Simulation summary

ordered TaW0.5Mo0.5S4 in Imm2, Br_S defect (site 4 of 4), substituted fraction x = 1/16 by DFT (LDA) (remark: doubtful: it includes the strain energy of another functional's geometry) -> substitution energy 0.77 eV
1T-SiTe2 in P-3m1, Cu substituting for Si, 1 in 9 by DFT-r2SCAN (remark: doubtful: it includes the strain energy of another functional's geometry) -> substitution energy 0.12 eV
In3CoSc3Ge2 in P31m, Al_Ge defect, substituted fraction x = 1/6 by DFT-HSE06 -> substitution energy 0.48 eV
A15 PtV3 in Pm-3n, Pd_V defect, substituted fraction x = 1/24 by DFT-PBEsol -> substitution energy 0.24 eV
purple plague (Al2Au) in Fm-3m, Ga_Al defect, substituted fraction x = 1/16 by TM -> substitution energy 0.19 eV
monoclinic EuI2, Te_I defect (4-fold site), substituted fraction x = 1/16 by DFT-PBEsol -> substitution energy 0.87 eV
Si5C7 in Pmm2, P_Si defect (site 4 of 5), substituted fraction x = 1/20 by DFT-r2SCAN -> substitution energy 1.48 eV
2H-GaAs, Ta_Ga defect, substituted fraction x = 1/24 by AM05 (remark: doubtful: it includes the strain energy of another functional's geometry) -> substitution energy 2.68 eV